Within HSE06 hybrid DFT, the (11-20) surface plane of rhombohedral ordered Ca2NBr0.5I0.5 in #166 (9.3 Å thick film) is found to have a mean nearest-neighbor separation of 2.519 Å, a geometric slab thickness excluding atomic radii of 8.960 Å and a shortest interatomic distance of 2.214 Å.